1. TaWSe4 (P-6m2): r2SCAN, for the best-conducting or the mean polarisation photon energy at which the interband ε_2 reaches 1 for the best-conducting or the mean polarization 0.75 eV, energy of the lowest-lying plasmon mode for the most conducting or the mean polarization 0.63 eV
2. MoSi2-type FeAl2: r2SCAN, for the best-conducting or the mean polarisation photon energy at which the interband ε_2 reaches 1 for the best-conducting or the mean polarization 0.74 eV
3. antiperovskite Ho3InN: r2SCAN, for the best-conducting or the mean polarisation photon energy at which the interband ε_2 reaches 1 for the best-conducting or the mean polarization 1.14 eV, energy of the lowest-lying plasmon mode for the most conducting or the mean polarization 0.75 eV
4. SbTe2Se6 (#12): r2SCAN+rVV10, for the best-conducting or the mean polarisation photon energy at which the interband ε_2 reaches 1 for the best-conducting or the mean polarization 0.33 eV